Simulation summary

When a Cd(Mn) center (next to 4 Co and 4 Mn) in inverse Heusler Mn2CoGa (1-in-16 replacement) is calculated with r2SCAN meta-GGA, the N(E) within ~0.4 eV of E_F is 0.440 states/eV per atom, the spin polarization near the Fermi level is -8.43 %, the net magnetic moment of the simulation cell (spin only) is 62.14 μ_B and the largest single-site spin moment (m_max) is 3.704 μ_B.
When a Cd(Al) center (11-fold site) in Ni6ZnAl8 in R-3 (1-in-16 replacement) is calculated with HSE06 hybrid DFT, the N(E) within ~0.4 eV of E_F is 0.263 states/eV per atom.
When La3Au3Zn8 in P-1 is calculated with SG4, the N(E) within ~0.4 eV of E_F is 0.530 states/eV per atom.
We ran HSE12s on a neutral Pd-on-V antisite in VPd5Au2 in I4/mmm (32-atom cell) (remark: doubtful: a missing or small moment may come from starting with too little spin, or none) and found that its N(E) within ~0.4 eV of E_F is 0.454 states/eV per atom.